DFT results

Q: What does r²SCAN with half a core hole give for an O atom (of a hydroxyl; neighbours Ga at 1.86 Å (which has 4 O), Ga at 1.93 Å (4 O); H at 0.997 Å; 1.0 Å from the defect) at interstitial H (charge +1; as a hydroxyl; nearest metals Ga at 2.4 Å, Ga at 2.5 Å, Zn at 2.9 Å, Zn at 3.1 Å and Ga at 3.2 Å) in amorphous InGaZnO4 with a low mass density of 5.24 g cm⁻³ (remark: such values missed their lab check; a learned potential made the glass)?
A: The ΔE_onset (O K-edge XAS, relative to the same atom without the defect) is 1.73 eV and the O K-edge XAS centroid shift vs. the same atom in the defect-free structure is 1.52 eV.